Computed values

At the r²SCAN level, tetragonal KAlGeO$_4$ (I$\bar{4}$) shows a lowest optical-branch frequency at the BZ center (negative for an imaginary mode) of 103.7 1/cm, a mean high-frequency relative permittivity of 2.421, a directionally averaged long-wavelength refractive index of 1.556 and an optical birefringence (extraordinary minus ordinary) of -0.008. At the PET-OMAD-S (machine-learned potential) level, tetragonal Nb$_2$CuAl (I4/mmm) (remark: doubtful: it relaxed to a cell whose proportions differ from the given one's by over 8%) shows a lowest optical-branch frequency at the BZ center (negative for an imaginary mode) of 141.3 1/cm. At the r²SCAN level, orthorhombic TaAu$_3$ (Pmmn) shows a lowest optical-branch frequency at the BZ center (negative for an imaginary mode) of 51.62 1/cm. At the PBEsol level, monoclinic La$_2$CrMoO$_8$ (C2) (+3% uniaxial strain along [001]) shows a lowest optical-branch frequency at the BZ center (negative for an imaginary mode) of 68.54 1/cm.